Simulation summary

Task: estimate the PBEsol result for the band of the Hf-N stretch of N bonded to two C and Hf (mixed with the rock of CH3 bonded to N; one mode per cell) at the reacting site before the step O-Hf(C5H5)(NMe2)2* → O-HfH(C5H5)(NMe2)* + MeN=CH2 (earlier: HfCp(NMe2)3 binds at O-H and loses NMe2 as HNMe2) on (101)-oriented alpha-cristobalite SiO$_{2}$ with 4.9 Q3 Si-OH surface sites per nm² (cell covering 1.6 square nanometres) (remark: not checked against measurements).
Answer: out-of-plane IR intensity per cell 0.6 km/mol

Q: What does PBEsol give for the band of the symmetric N-H stretch of weakly hydrogen-bonded NH2 bonded to Si (2 modes per cell) at the reacting site after the step N-H* + Si(nPr)Cl3 → N-Si(nPr)Cl2* + HCl on β-Si$_{3}$N$_{4}$(0001) with 6.0 NH$_{2}$/nm² and 6.0 NH/nm² (cell covering 1.5 square nanometres) (remark: not checked against measurements; the product may have lower forms; rough, from few k-points)?
A: The integrated IR absorption intensity per cell, summed over both in-plane polarisations is 150 km/mol.

Task: estimate the r2SCAN+rVV10 result for the band of the Si-Cl stretch of Cl bonded to Si (2 modes per cell) at the reacting site after the step SiH2Cl2(g) → SiH2Cl* + Cl* (at the two atoms of one dimer (bare Si and bare Ge)) on otherwise H-terminated Si(001)-2×1 (cell covering 2.4 square nanometres) (remark: not checked against measurements; this method's intensities are noisy on Si and Ge, and weak ones by twofold or more; the product may have lower forms).
Answer: out-of-plane IR intensity per cell 57 km/mol